DFT results

r2SCAN+U run on Cu2MgO4 [P2/m] finished: formation energy = -1.16 eV/atom
r2SCAN run on BaLaO6ScZr [P2_1] finished: static dielectric constant = 31.9
DD-r2SCANH run on baddeleyite-type TiO2 [P21/c] finished: excess of the least direct gap over the band gap by DD-r2SCANH = 0.08 eV
r2SCAN run on Mg5ZnGa2 [I4/mcm], (112) surface finished: surface energy = 0.71 J/m2
r2SCAN run on Ba2CsFGeO4 [I4/mcm] finished: volume = 18.2 Å³/atom
r2SCAN run on Mg2B2N [R-3m], spin-orbit: if heavy finished: phonon-limited resistivity at 300 K along the best direction in r2SCAN, with any correction for spin-orbit coupling = 13.13 μΩ cm, ratio of the highest to the lowest resistivity by direction in r2SCAN, with any correction for spin-orbit coupling = 1.70, phonon-limited resistivity at 77 K by Ziman's formula in r2SCAN, with any correction for spin-orbit coupling = 0.67 μΩ cm, rise of the phonon-limited resistivity with temperature at 300 K = 0.538 % per K, Drude lifetime of the electrons at 300 K in r2SCAN, with any correction for spin-orbit coupling = 8.7 fs, plasma energy in r2SCAN, with any correction for spin-orbit coupling = 5.57 eV
r2SCAN+U run on FeO4Rh2 [I4_1/amd] finished: formation energy = -1.15 eV/atom
r2SCAN run on Al2As4SiZn [I-42m] finished: volume = 22.2 Å³/atom
r2SCAN+rVV10 run on LaMn2Te8Th [P4mm], wavelength: 633, thickness: 10 finished: least plasma energy over polarisations = 0.01 eV, ratio of the second-greatest to the greatest of the three principal plasma energies = 1, reflectance at 633 nm = 24 %, plasmonic quality −ε1/ε2 at 633 nm = 0.00, lightness L* = 58, redness a* = 0.00
r2SCAN run on CaS3Y2 [P6_3/mmc] finished: shear modulus = 52 GPa, Young's modulus = 129 GPa
G0W0 from r2SCAN (with r2SCAN's spin-orbit coupling added) run on Ba2O6TaTl [Fm-3m] finished: calculated least direct gap by G0W0 with spin-orbit coupling = 4.62 eV, calculated excess of the least direct gap over the band gap by G0W0 with spin-orbit coupling = 0.26 eV
HSE06 run on CdGeNa2O4 [Pmn2_1] finished: magnetic moment = 0.00 μB/atom